Within HSE06, an As vacancy near the interface of In0.5Ga0.5As strained in-plane to the InP(001) lattice (distance into In0.5Ga0.5As from interface 1: 6.6 Å, first coordination shell of 2 Ga and 2 In) (remark: one site in one model; one charge is only metastable; this method missed its lab check; includes rebonding) is found to have a Franck–Condon (vertical) charge transition level, +2 → +1, above the In0.5Ga0.5As valence band edge of 0.16 eV, a reorganization energy in the final charge state, q = +2 → +1 of 0.71 eV and a configuration coordinate displacement ΔQ for the +2/+1 transition of 8.4 amu^½ Å. the aqueous cleavage of the In-P bond of In(OH)2(H2O)-PH2 (a cluster model of InP) by acid hydrolysis with H3O⁺ (4 further explicit waters, etchant at 1 mol/L, hydrolysis) was studied in PBE0-D3(BJ)/SMD//B3LYP-D4 (remark: this method missed its lab check; the metal has fewer neighbors than in many solids, so may react far more easily than its film; the metal may hold too few waters; ωB97M-V's barriers on metals are below measured ones), where its free energy of activation ΔG_act (25 °C, max. rise from reactants or any prior minimum) equals 83.3 kJ/mol and its log10 k (Eyring, per bond, k in s⁻¹, 25 °C, 1 M etchant) equals -1.8. B at the (310)[001] Σ5 STGB of bcc W (interstitial, 6.3 solute atoms/nm²) was studied in PBEsol + spin-orbit coupling + Landauer transport (remark: the same calculation in r2SCAN missed its lab check on pure metals' clean boundaries; the solute changed the boundary's structure; may not be converged), where its additional specific resistance due to the solute equals 1 fΩ m², its RA product equals 2.24 fΩ m², its 1 − T̄ (T̄ = mean electron transmission probability) equals 64.4 % and its Landauer conductance divided by cross-sectional area equals 0.2870 ×10¹⁵ S/m². Within r2SCAN+rVV10, the reaction H2(g) → H* + H* (dissociative adsorption; H goes to the N rest atom and H to the In adatom) at an adatom and the nearest rest atom (bare In and bare N) on In-adatom-stabilized clean InN(000-1)-(2×2) surface (A = 1.30 nm² per surface cell) is found to have a ZPE contribution to the surface reaction barrier E_a, referenced to the adsorbed reactant of -0.02 eV, a difference in zero-point energy between the transition state and the separated reactants of 0.06 eV, a zero-point energy correction to the adsorption energy before reaction of 0.08 eV and a change in zero-point energy from the separated reactants to the product of 0.21 eV. the transition state of the gas-phase ligand exchange IrCl3 + SiH3N(CH3)2 → Ir(N(CH3)2)Cl2 + SiH3Cl (singlet path) was studied in ωB97X-D3(BJ), where its magnitude of the imaginary vibrational frequency equals 128 cm^-1 and its total Hirshfeld charge of the reactant 1 fragment equals -0.16 e. The etch step (*Ge)SiCl3 + H(g) → *Ge• + SiHCl3(g) (H• breaking the last Si-Ge back bond, from the Si side) on Ge(111) capped by a monolayer of H, one on each topmost Ge (surface area of 1.25 nm² per cell) was studied in r2SCAN+rVV10 (remark: this method missed its lab check on barriers; no saddle was found; semilocal DFT tends to lower or remove radicals' barriers), where its E_TS − E_IS equals 0.00 eV and its largest cumulative energy rise from any state to a later one on the reaction and desorption pathway equals 0.31 eV. Within r2SCAN+rVV10, a C atom (in C4F4; bonded to 2 F and C, and to O of the surface) of reacted hexafluorobutadiene (split into C4F4 (on Hf and O) and 2 × F (on Hf)) on clean m-HfO2(001) (surface concentration Γ = 0.95 nm⁻²) (remark: the surface is metastable, as it has a lower form; other products may be lower) is found to have a minimum C–F bond length of 1.33 Å, a longest C–F bond of 1.55 Å, a C–C bond length of 1.49 Å, a carbon–oxygen bond distance to the surface of 1.31 Å and a height above the topmost non-hydrogen atom of the adsorbate-free surface of 1.0 Å. Within ωB97M-V/SMD//B3LYP-D4 with 12 explicit outer waters, [Pd(C2HO4)(H2O)3]+ (solvent: water) (square planar, singlet, ligand bound by 1 carboxyl O, protonated at carboxyl O; ligand, in any protonation state: oxalate) is found to have a summed IAO partial charge of the outer waters of 0.50 e.